First-principles data

crystal	space group	theory	result
Fe1 Ir1 Ru1 W1	Pmmm	r2SCAN	resistivity times mean free path along worst axis 15.7 ×10⁻¹⁶ Ω m²
C3 Cu2 S3	P-1	r2SCAN	resistivity times mean free path along worst axis 135 ×10⁻¹⁶ Ω m²
BaRhSn	C2/m	r2SCAN	resistivity times mean free path along worst axis 77.3 ×10⁻¹⁶ Ω m²
Ac2Pt3GaSi4	P-4m2	r2SCAN	resistivity times mean free path along worst axis 64.9 ×10⁻¹⁶ Ω m²
HfTa2Fe9	R-3m	r2SCAN	resistivity times mean free path along worst axis 28.4 ×10⁻¹⁶ Ω m²; spin polarisation of current -8 %
NbPt5Zn4	P4/mmm	r2SCAN	resistivity times mean free path along worst axis 12.8 ×10⁻¹⁶ Ω m²
Ni10 Sc1 Zr1	Pmmm	r2SCAN	resistivity times mean free path along worst axis 13.9 ×10⁻¹⁶ Ω m²; spin polarisation of current 13 %
P1 Rh3 Y1	I4mm	r2SCAN	resistivity times mean free path along worst axis 18.0 ×10⁻¹⁶ Ω m²
Pd4 Sc1 Ti1	Cmcm	r2SCAN	resistivity times mean free path along worst axis 38.8 ×10⁻¹⁶ Ω m²
Al4 Co1 Zr1	Pmma	r2SCAN	resistivity times mean free path along worst axis 35.0 ×10⁻¹⁶ Ω m²
Cu1 Ga5 Rh6	Cmmm	r2SCAN	resistivity times mean free path along worst axis 20.6 ×10⁻¹⁶ Ω m²
W5NiIr4	P4/mmm	r2SCAN	resistivity times mean free path along worst axis 19.1 ×10⁻¹⁶ Ω m²
Cu1 Ge5 Y8	I-4	r2SCAN	resistivity times mean free path along worst axis 99.4 ×10⁻¹⁶ Ω m²; spin polarisation of current 25 %
Mo1 Ru1 Ti3	Cmcm	r2SCAN	resistivity times mean free path along worst axis 18.8 ×10⁻¹⁶ Ω m²; spin polarisation of current 1 %
Sc2ZrS3	P63/mmc	r2SCAN	resistivity times mean free path along worst axis 39.1 ×10⁻¹⁶ Ω m²
Rh1 Ru1 Zn1 Zr1	Pmmm	r2SCAN	resistivity times mean free path along worst axis 16.3 ×10⁻¹⁶ Ω m²
Ag3 La4 Ni1	P4/mmm	r2SCAN	resistivity times mean free path along worst axis 15.9 ×10⁻¹⁶ Ω m²
Hf3Ga5	Cmcm	r2SCAN	resistivity times mean free path along worst axis 24.1 ×10⁻¹⁶ Ω m²
Co1 La8 Ni1 Rh2	Cmmm	r2SCAN	resistivity times mean free path along worst axis 30.7 ×10⁻¹⁶ Ω m²
Ag2 Pd3 Se2	C2/m	r2SCAN	resistivity times mean free path along worst axis 35.2 ×10⁻¹⁶ Ω m²
In3 La5 Y1	P6$_{3}$/mcm	r2SCAN	resistivity times mean free path along worst axis 41.1 ×10⁻¹⁶ Ω m²; spin polarisation of current 3 %
Hf1 La2 Pd9	P4/mmm	r2SCAN	resistivity times mean free path along worst axis 28.5 ×10⁻¹⁶ Ω m²
Y5Ru4Pt	P4/mmm	r2SCAN	resistivity times mean free path along worst axis 13.8 ×10⁻¹⁶ Ω m²
Bi1 Ni5 Si1	P4/mmm	r2SCAN	resistivity times mean free path along worst axis 15.4 ×10⁻¹⁶ Ω m²
Au1 Pd2 Y8	C2/m	r2SCAN	resistivity times mean free path along worst axis 32.7 ×10⁻¹⁶ Ω m²; spin polarisation of current 10 %
Mn3N2	R-3c	r2SCAN	resistivity times mean free path along worst axis 39.1 ×10⁻¹⁶ Ω m²
Bi1 La2 Pt2	P4/mbm	r2SCAN+rVV10	resistivity times mean free path along worst axis 20.7 ×10⁻¹⁶ Ω m²
Al1 Ga7 La2	P-4m2	r2SCAN	resistivity times mean free path along worst axis 25.4 ×10⁻¹⁶ Ω m²
Mg3Pd3In2	Immm	r2SCAN	resistivity times mean free path along worst axis 21.9 ×10⁻¹⁶ Ω m²
Au1 Mg6 Pt1	R-3m	r2SCAN	resistivity times mean free path along worst axis 12.2 ×10⁻¹⁶ Ω m²
Ca2 Ni1 Zn7	P-4m2	r2SCAN	resistivity times mean free path along worst axis 25.1 ×10⁻¹⁶ Ω m²
Au4 Fe1 Pd5	P4/mmm	r2SCAN	resistivity times mean free path along worst axis 22.8 ×10⁻¹⁶ Ω m²